Simulation summary

* RbLaIn2Cl6 (R3, No. 146): PET-OMat-S (machine-learned potential) atomic volume 37.9 Å3/atom
* Al8In (I4/mmm): PBEsol atomic volume 17.3 Å3/atom
* LuInV2O8 (I-4m2, No. 119): r2SCAN atomic volume 12.5 Å3/atom
* LaPd2SbAs (Cmcm): PET-OMat-S (machine-learned potential) atomic volume 21.8 Å3/atom